Simulation summary

Formula	Symmetry	Case	Method	Remark	Result
isolated system of one neutral sodium atom and one neutral tellurium atom	-	lowest electronic state found, relative to the separate atoms	scalar-relativistic Hartree-Fock	not checked against measurements	interaction energy (2.2 Å apart) 0.419 eV; interaction energy (2.4 Å apart) -0.629 eV
an adlayer of CHC on Si-terminated NiSi2(111)	-	1.15 nm² cell	rev-vdW-DF2	not checked against measurements; the surface itself rearranges	mean formation energy per adsorbate (6.1 per nm², against CH4(g) and H2(g)) 3.49 eV; mean formation energy per adsorbate (7.8 per nm², against CH4(g) and H2(g)) 3.57 eV; mean formation energy per adsorbate (8.7 per nm², against CH4(g) and H2(g)) 3.63 eV; mean formation energy per adsorbate (13.0 per nm², against CH4(g) and H2(g)) 3.90 eV
NH$_2$/NH-terminated β-Si$_3$N$_4$(0001) with 6.0 NH$_2$ nm⁻² and 6.0 NH nm⁻²	-	N atom (in Cl3H3MoN2; bonded to H, N and Mo) of the adsorbed product of the step N-MoCl4* + N2H4 → N-MoCl3(NHNH2)* + HCl (earlier: MoCl5 binds at N-H and loses Cl as HCl), coverage 0.67 per nm²	PBEsol ΔSCF on r²SCAN+rVV10 geometries	not checked against measurements; the product may have lower forms	core-level N 1s binding-energy shift (relative to N bonded to 2 H and N in gaseous N2H4) -3.69 eV
gas-phase electron–FeI(CO)$_3$ collision process yielding the Fe(CO)$_3$⁺ fragment ion, a neutral I atom and 2 free electrons	-	-	PBE0-D3(BJ)//ωB97X-D3(BJ)	not checked against measurements; a ground state's spin is unsure	thermochemical threshold energy at 0 K 9.55 eV
amorphous SiO2 with 4.1 Si-CH3 per nm²	-	surface Si atom (bonded to 3 O, and to O of the adsorbate; 1.1 Å below the adsorbate-free surface's top heavy atom) beside reacted acetylacetone (enol) (turned into C6H11O2 (with CH3 from the slab, on Si)), coverage 0.69 per nm²	r²SCAN ΔSCF on r²SCAN+rVV10 geometries	its lab check passed, but had no case like this; one small patch, and a learned potential made the glass; other products may be lower	core-level Si 2p3/2 binding energy (from the vacuum level of the adsorbate-free surface, calibrated to one measured line) 107.94 eV; core-level Si 2p3/2 binding-energy shift (relative to the substrate's own line) -0.15 eV; initial-state part of the Si 2p3/2 shift (relative to the substrate's own line) -0.17 eV; final-state (screening) part of the Si 2p3/2 shift (relative to the substrate's own line) 0.02 eV
D019 MgCd3	P63/mmc	r2SCAN structure	r²SCAN+SOC	-	product ρλ of resistivity and mean free path (constant mean free path, along a) 13.2 ×10⁻¹⁶ Ω m²; product ρλ of resistivity and mean free path (constant mean free path, along c) 12.6 ×10⁻¹⁶ Ω m²; product ρλ of resistivity and mean free path (constant mean free path, from the conductivity's mean over directions) 13.0 ×10⁻¹⁶ Ω m²
Si–Ge oxidation by ClO⁻(aq) in SiGe modeled as the SiH$_2$(GeH$_3$)-GeH$_3$ cluster	-	3 further explicit waters, etchant at 1 mol/L, multistep oxidation	ωB97M-V/SMD//B3LYP-D4	this method missed its lab check; ωB97M-V's barriers for Ge and SiGe are far above those from measured etch rates	Gibbs energy barrier at 25 °C (largest rise from the reactants or any minimum reached first) 60.3 kJ/mol; log10 of the Eyring rate per bond in s⁻¹ (25 °C, 1 mol/L of etchant) 2.2; log10 of the second-order Eyring rate constant per bond in L mol⁻¹ s⁻¹ (25 °C, dilute limit) 2.2
single Rh atom adsorbed on Cu(110)	-	-	transition-state theory on r²SCAN+rVV10	this method missed its lab check on barriers	rate per path of hopping in the second easiest direction (25 °C) 9e-23 s⁻¹; rate per path of hopping in the second easiest direction (100 °C) 8.1e-16 s⁻¹; rate per path of hopping in the second easiest direction (250 °C) 6.9e-08 s⁻¹; rate per path of hopping in the second easiest direction (400 °C) 0.0017 s⁻¹
formation of the F⁺ fragment ion from gaseous IrHF⁺ by neutral loss of IrH	-	-	ωB97M-V//ωB97X-D3(BJ)	not checked against measurements	dissociation energy at 0 K 12.03 eV
cleavage of CH$_3$ from Si(CH$_3$)$_3$(OC(CF$_3$)(CHC(CF$_3$)(O))) to form Si(CH$_3$)$_2$(OC(CF$_3$)(CHC(CF$_3$)(O))) on Ir(111) (reactant and both products adsorbed)	-	-	r²SCAN+rVV10//rev-vdW-DF2	the same calculation in rev-vdW-DF2 missed its lab check	activation barrier from the adsorbed reactant 0.95 eV; energy of the transition state relative to the gas-phase reactant -1.86 eV
polar orthorhombic (Pca21) HfO2 with Sr on 3.12% of the cation sites and compensating vacancies on 1.56% of the O sites	-	clamped to the polar phase's (001) plane at -1% biaxial strain, in its own lowest orientation, one quasi-random Hf31SrO63 cell	HSE06 on r²SCAN+rVV10 geometries	not checked against measurements	energy relative to the polar Pca21 film 0.0 meV per formula unit
zinc(II) sulfide	F-43m	γ-line for a rigid shift of 1/2[1-10] on the (111) plane, in the shuffle set, with 2×10²⁰ free electrons per cm³	r2SCAN	not checked against measurements	unstable stacking fault energy (relaxed only along the normal) 963 mJ/m²; fraction of the slip at the energy's maximum (relaxed only along the normal) 0.5; greatest restoring stress (relaxed only along the normal) 8.46 GPa
gas-phase reaction of Ta((CH$_3$)$_3$CN)(N(CH$_3$)$_2$)3 with H$_2$O to form the addition product Ta((CH$_3$)$_3$CNH)(N(CH$_3$)$_2$)3(OH)	-	-	ωB97X-D3(BJ)	-	H-O distance (broken bond, in the product) 3.67 Å; H-O Mayer bond order (broken bond, in the product) 0.00; Ta-O distance (new bond in the product) 1.99 Å; Ta-O Mayer bond order (new bond in the product) 1.07; H-N distance (new bond in the product) 1.01 Å; H-N Mayer bond order (new bond in the product) 0.91
the aqueous conversion of [MoO2(H3SiO4)(OH)(H2O)2] (distorted octahedral, singlet, ligand bound by 1 O, protonated at O ×3) to [MoO2(H3SiO4)(OH)(H2O)] (trigonal bipyramidal, singlet, ligand bound by 1 O, protonated at O ×3)	-	balanced by liquid water; ligand, in any protonation state: silicate	ωB97M-V/SMD//B3LYP-D4 with no outer waters	not checked against measurements	standard Gibbs energy change at 25 °C -5.2 kJ/mol
gas-phase reaction Si(CH3)3(N(CH3)2) + Si(NH2)(OSiH3)3 → Si(CH3)3(NH2) + Si(OSiH3)3(N(CH3)2)	-	second reactant: a molecular model of an amino group on oxide; surface modeled: silicon oxynitride	transition-state theory with Eckart tunneling on ωB97M-V//ωB97X-D3(BJ)	not checked against measurements; part of the path wasn't followed, so the barrier may be higher	log10 of the rate constant in cm³ molecule⁻¹ s⁻¹ (100 °C, high-pressure limit) -31.7; log10 of the rate constant in cm³ molecule⁻¹ s⁻¹ (200 °C, high-pressure limit) -29.1; log10 of the rate constant in cm³ molecule⁻¹ s⁻¹ (300 °C, high-pressure limit) -27.4; log10 of the rate constant in cm³ molecule⁻¹ s⁻¹ (400 °C, high-pressure limit) -26.1
polar orthorhombic ZrO$_2$ (space group 29) with cation-site Gd at 6.25% and compensating O vacancies on 1.56% of the O sublattice	-	(001) film at -1% biaxial strain, one quasi-random Zr30Gd2O63 cell, uniform polarization reversal with the polar and spacer layers swapping roles	PBEsol	the same calculation in r2SCAN+rVV10 missed its lab check; real films switch at far lower fields	intrinsic coercive field from the path's steepest slope (forward) 5.3 MV/cm; intrinsic coercive field from the path's steepest slope (backward) 4.7 MV/cm
non-crystalline In$_2$O$_3$	-	O atom (bonded to 3 In; 2.34 Å from the defect) at interstitial H (charge +1; as a hydroxyl; nearest metals In at 2.5 Å, In at 2.5 Å, In at 2.6 Å, In at 2.7 Å and In at 2.8 Å)	r2SCAN	such values missed their lab check; a learned potential made the glass	quadrupole coupling C_Q of ¹⁷O 4.85 MHz; field-gradient asymmetry η 0.54
Al(N(CH$_3$)$_2$)(C$_2$H$_5$)(ads) on Al$_3$Ti(110) with outermost Al layer	-	-	rev-vdW-DF2	this method missed its lab check	formation energy (against Al(s), CH4(g), NH3(g) and H2(g)) 1.24 eV
an extra Mg atom in phosphosilicate glass with one P to eight Si	-	charge 0, mean over cells	PBEsol on r²SCAN geometries	not checked against measurements; the glass is a bond-switching model; a lower path may be missing	barrier to migrate 10 Å from its lowest site 2.59 eV
a-InGaO (In:Ga = 3:1)	-	In atom (neighbours O at 2.06, 2.09, 2.09 and 2.10 Å; nearest metal Ga at 3.18 Å; 2.3 Å from the defect) at an O vacancy (charge +1; the missing O was bonded to 4 In; nearest metals In at 2.0 Å, In at 2.3 Å, In at 2.6 Å, In at 3.4 Å and In at 3.9 Å)	r2SCAN	not checked against measurements; a learned potential made the glass; it may ionize in a larger cell; this method's Ga and In couplings were 30 to 70% too small in two measured radicals; the isotropic part lacks core polarization; this form is never the stable one in HSE06	isotropic ¹¹⁵In hyperfine coupling 589 MHz; principal ¹¹⁵In hyperfine value (smallest in size) 569 MHz; principal ¹¹⁵In hyperfine value (middle in size) 571 MHz; principal ¹¹⁵In hyperfine value (largest in size) 627 MHz
atomic O adsorbed on a free monolayer of WS2	-	coverage 0.72 per nm²	r²SCAN+rVV10	-	shortest bond from adsorbate O to surface S 1.47 Å
gas-phase dissociative electron attachment e⁻ + Al(OiPr)3 → Al(OiPr)2 + OiPr⁻	-	-	r²SCAN-D4//ωB97X-D3(BJ)	not checked against measurements	thermochemical threshold energy at 0 K 3.05 eV
amorphous InGaZnO$_4$ generated with a cooling rate of 270 K/ps	-	O atom (bonded to 3 In and 1 Ga; 2.86 Å from the defect) at an O vacancy (charge 0; the missing O was bonded to 1 In and 2 Zn; nearest metals Zn at 1.4 Å, In at 1.7 Å, Zn at 1.8 Å, In at 3.2 Å and Zn at 3.5 Å)	LAK on r²SCAN geometries	such values missed their lab check; a learned potential made the glass; the structure isn't a minimum in HSE06	quadrupole coupling C_Q of ¹⁷O -1.21 MHz
wurtzite Al0.67Sc0.33N with B on 2.08% of the cation sites	-	stress-free, one quasi-random Al31Sc16BN48 cell, single domain	PBEsol	the same calculation in r2SCAN+rVV10 missed its lab check	piezoelectric constant d33 31.9 pm/V; piezoelectric constant d31 -11.5 pm/V; piezoelectric constant d15 -2.5 pm/V; piezoelectric constant d33,f of a clamped film (along c) 15.44 pm/V
MoAl$_5$	R-3c	random distribution of aluminum vacancies, 6.2 per 100 lattice sites, or 8% of the Al sites, atoms at rest, averaged over directions	LDA + Kubo-Greenwood on PBEsol geometries	not checked against measurements; many defects may have changed form on relaxing	residual resistivity 121 μΩ cm; residual resistivity per defect concentration 19 μΩ cm per % of sites
TiN (100), bare	-	reaction MoO2Cl2 → MoO2Cl2* (between the inhibitors) at a full inhibitor layer of pivalic acid (bound by tBuCOOH → C5H9O2* + ½ H2; 3.9 per nm²), less one molecule per cell,, 1.78 nm² cell, gas at 10 Pa	transition-state theory on optB88-vdW//r²SCAN+rVV10	not checked against measurements; from a constrained structure, not a true saddle; the adsorbed precursor is ionized, so this holds only at about one per cell; the top may be a constrained point on the way into the layer; with estimated vibrations	Arrhenius activation energy of the reaction from the adsorbed state (400 °C) 0.45 eV; log10 of the rate constant of the reaction from the adsorbed state in s⁻¹ (400 °C) 7.6
Mo	Im-3m	Au on Mo's site	LAK + defect scattering theory	-	residual resistivity in the dilute limit 7.40 μΩ cm per at.%
gas-phase cleavage of C$_3$F$_3$⁺ into CF$_2$C and CF with charge retention on CF	-	parent molecule: trifluoropropargyl radical	ωB97M-V//ωB97X-D3(BJ)	not checked against measurements	dissociation energy at 0 K 6.27 eV
hydroxylated monoclinic ZrO2(-111), with 4.5 bridging OH per nm²	-	C atom (in C9H24HfN3; bonded to 3 H and C; one of 3 alike) of the adsorbed product of the step O-H* + Hf(NEtMe)4 → O-Hf(NEtMe)3* + HNEtMe, coverage 0.75 per nm²	HSE06 ΔSCF on r²SCAN+rVV10 geometries	not checked against measurements; the product may have lower forms	core-level C 1s binding-energy shift (relative to C bonded to 3 H and C in gaseous Hf(NEtMe)4) -0.56 eV
O-O dimer formed by self-trapped holes (peroxide, defect charge +2) in an amorphous oxide with cation ratio In:Ga:Zn = 1:2:1	-	on atoms within a few Å of an O site at the top of the valence band, originally bonded to Ga at 1.92 Å, Zn at 1.92 Å, Zn at 1.95 Å, In at 2.41 Å	HSE06 (relaxed in HSE06)	a learned potential made the glass; not checked against measurements, and a related check on crystals missed; one site in one model; includes a lasting rearrangement of the glass	effective correlation energy U -0.56 eV
La,F-codoped t-HfO$_2$ (P42/nmc) with 3.12% La on the cation sublattice and 1.56% F on the anion sublattice	-	stress-free, one quasi-random Hf31LaO63F cell	r2SCAN	not checked against measurements	shortest edge of the pseudocubic cell 5.089 Å; middle edge of the pseudocubic cell 5.099 Å; longest edge of the pseudocubic cell 5.239 Å
Al2O3 on In0.5Ga0.5As(110)	-	mean line of the regular In atoms inside the In0.5Ga0.5As in a stack	PBEsol ΔSCF on HSE06 geometries	one small model of the interface; the alloy is an ordered stand-in	difference of the In 3d binding energy from that of gaseous InCl3 (the solid's counted from the valence band maximum of In0.5Ga0.5As, and the gas's from the vacuum level) -9.02 eV